Computed values

At the ωB97X-D3(BJ) level, the vapor-phase ligand metathesis of BBr3 with Al(CH3)2Cl giving BBr2Cl and Al(CH3)2Br shows an entropy of reaction at 298 K and 1 bar of 8.2 J/(mol K) and a zero-point energy correction to the reaction enthalpy of 0.7 kJ mol⁻¹.
At the ωB97X-D3(BJ) level, the gas-phase ligand exchange Co(acac)2 + Si2H6 → CoH(acac) + CH3C(O)CHC(CH3)OSiH2SiH3 (acac: acetylacetonate) shows an entropy of reaction at 298 K and 1 bar of 39.2 J/(mol K) and a zero-point energy correction to the reaction enthalpy of -1.0 kJ mol⁻¹.
According to ωB97X-D3(BJ), the gas-phase protolysis Rh(acac)(cod) + (CH3)2NNH2 → Rh(CH3N(CH3)NH)(cod) + Hacac (Hacac: acetylacetone (enol), acac: acetylacetonate, cod: 1,5-cyclooctadiene) has an entropy of reaction at 298 K and 1 bar of 12.3 J/(mol K) and a zero-point energy correction to the reaction enthalpy of -3.6 kJ mol⁻¹.
According to ωB97X-D3(BJ), the gas-phase insertion SiCl(CH3)3 + SiF2 → CH3SiCl(CH3)SiF2CH3 has an entropy of reaction at 298 K and 1 bar of -148.5 J/(mol K) and a zero-point energy correction to the reaction enthalpy of 6.6 kJ mol⁻¹.
According to ωB97X-D3(BJ), the gas-phase ligand exchange W((CH3)3CN)2(N(CH3)2)2 + SiH2Cl2 → W((CH3)3CN)2(N(CH3)2)Cl + SiH2ClN(CH3)2 has an entropy of reaction at 298 K and 1 bar of 8.0 J/(mol K) and a zero-point energy correction to the reaction enthalpy of 3.8 kJ mol⁻¹.
At the ωB97X-D3(BJ) level, the gas-phase ligand exchange Cu(P(CH3)3)(acac) + Si2H6 → CuH(P(CH3)3) + CH3C(O)CHC(CH3)OSiH2SiH3 (acac: acetylacetonate) shows an entropy of reaction at 298 K and 1 bar of 1.1 J/(mol K) and a zero-point energy correction to the reaction enthalpy of 1.1 kJ mol⁻¹.
According to ωB97X-D3(BJ), the homogeneous gas-phase protolytic reaction between TaF5 and PH3 producing Ta(PH2)F4 and HF has an entropy of reaction at 298 K and 1 bar of 7.2 J/(mol K) and a zero-point energy correction to the reaction enthalpy of 1.4 kJ mol⁻¹.
At the ωB97X-D3(BJ) level, the gas-phase ligand exchange W(CH3)3Br2 + Al(CH3)3 → W(CH3)4Br + Al(CH3)2Br shows an entropy of reaction at 298 K and 1 bar of 2.7 J/(mol K) and a zero-point energy correction to the reaction enthalpy of 5.7 kJ mol⁻¹.
At the ωB97X-D3(BJ) level, the homogeneous gas-phase protolytic reaction between W(OH)3Cl2 and H2O producing W(OH)4Cl and HCl shows an entropy of reaction at 298 K and 1 bar of -9.3 J/(mol K) and a zero-point energy correction to the reaction enthalpy of -4.4 kJ mol⁻¹.
According to ωB97X-D3(BJ), the gas-phase reaction Ir(Me-amd)(CO) + H2O → IrH(Me-amd)(OH)(CO) (Me-amd: N,N'-dimethylacetamidinate) has an entropy of reaction at 298 K and 1 bar of -162.4 J/(mol K) and a zero-point energy correction to the reaction enthalpy of 5.4 kJ mol⁻¹.
At the ωB97X-D3(BJ) level, the gas-phase protolysis Cu(P(CH3)3)Cp + HI → Cu(P(CH3)3)I + CpH shows an entropy of reaction at 298 K and 1 bar of 15.0 J/(mol K) and a zero-point energy correction to the reaction enthalpy of 14.2 kJ mol⁻¹.
At the ωB97X-D3(BJ) level, the gas-phase reaction Ru(C2H5)Cp(CO)2 + Si(NH2)(OSiH3)3 → Ru(NH2)Cp(CO)2 + Si(OSiH3)3(CH2CH3) (second reactant: a molecular model of an amino group on oxide; surface modeled: silicon oxynitride) shows an entropy of reaction at 298 K and 1 bar of 7.1 J/(mol K) and a zero-point energy correction to the reaction enthalpy of -0.5 kJ mol⁻¹.
According to ωB97X-D3(BJ), the gas-phase abstraction W((CH3)3CN)2(N(CH3)2)2 + OH → W(CH3C(CH2)(CH3)N)((CH3)3CN)(N(CH3)2)2 + H2O has an entropy of reaction at 298 K and 1 bar of 22.4 J/(mol K) and a zero-point energy correction to the reaction enthalpy of -5.3 kJ mol⁻¹.
According to ωB97X-D3(BJ), the homogeneous gas-phase protolytic reaction between PtF6 and CH3SH producing Pt(CH3S)F5 and HF (remark: a species has a lower, rearranged form; a species is a high-lying triplet, not what would really form) has an entropy of reaction at 298 K and 1 bar of 2.5 J/(mol K) and a zero-point energy correction to the reaction enthalpy of -3.0 kJ mol⁻¹.
According to ωB97X-D3(BJ), the homogeneous gas-phase protolytic reaction between Ni(CH2CHCH2)2 and CH3SH producing Ni(CH2CHCH2)(CH3S) and CH3CHCH2 has an entropy of reaction at 298 K and 1 bar of 20.9 J/(mol K) and a zero-point energy correction to the reaction enthalpy of 5.4 kJ mol⁻¹.
According to ωB97X-D3(BJ), Al(CH3)3 + CH3C(O)OH → Al(CH3C(O)O)(CH3)2 + CH4 (protonolysis, gas phase) has an entropy of reaction at 298 K and 1 bar of -47.9 J/(mol K) and a zero-point energy correction to the reaction enthalpy of 1.8 kJ mol⁻¹.